Calculated properties

| Crystal | System | Theory | Remark | Stable charge state q for EF anywhere in the In0.5Ga0.5As band gap [e] |
|---|---|---|---|---|
| an O vacancy near the interface of Al2O3 on As-terminated In0.5Ga0.5As(001) | 1.0 Å into the amorphous Al2O3 from interface 1, the upper As-terminated (001) face of In0.5Ga0.5As against Al2O3, at a site bonded to 3 Al | TASK | one site in one model; shallow levels aren't counted; includes a wider rearrangement of the stack | 0.00 |